First-principles data

We ran DFT-PBEsol on InZnCo2Ir2Hf2 (#115) and found that its optical reflectivity at a wavelength of 589 nm is 51.39 %, its real part of the complex refractive index at 589 nm is 3.356, its extinction coefficient k at 589 nm is 2.940 and its real part of the complex refractive index at 193 nm is 1.695.

When Ag3Sn2Sb (P4/mmm) is calculated with vdW-DF2 (remark: doubtful), the optical reflectivity at a wavelength of 589 nm is 74.99 %, the real part of the complex refractive index at 589 nm is 1.533 and the extinction coefficient k at 589 nm is 4.255.

When the Cr-Rh-Pb compound CrRh2Pb (#139) (biaxially strained by +2% in the (001) plane) is calculated with DFT-r2SCAN, the optical reflectivity at a wavelength of 589 nm is 61.32 %, the real part of the complex refractive index at 589 nm is 3.737, the extinction coefficient k at 589 nm is 4.025, the real part of the complex refractive index at 193 nm is 1.519 and the extinction coefficient k at 193 nm is 1.959.

We ran rev-vdW-DF2 on RhSeSO8 (#8) (under 2 GPa) and found that its optical reflectivity at a wavelength of 589 nm is 16.34 %, its real part of the complex refractive index at 589 nm is 2.327, its extinction coefficient k at 589 nm is 0.239, its real part of the complex refractive index at 193 nm is 1.514 and its extinction coefficient k at 193 nm is 0.789.